## Si(110) with an overlayer of SiO₂ (model 2), Si atom (bonded to 4 O at 1.61 to 1.63 Å; 0.4 Å into the amorphous SiO2 from the interface) in a stack
PBEsol ΔSCF on HSE06 geometries results
remark: atoms' shifts narrowly missed their lab check; one small model of the interface; the frozen core made Si's shifts 12% too large in test molecules; includes this model's interface dipole
core-level Si 2p binding-energy shift (relative to the mean line inside the Si): 3.34 eV
initial-state part of the Si 2p shift (relative to the mean line inside the Si): 1.59 eV
final-state (screening) part of the Si 2p shift (relative to the mean line inside the Si): 1.75 eV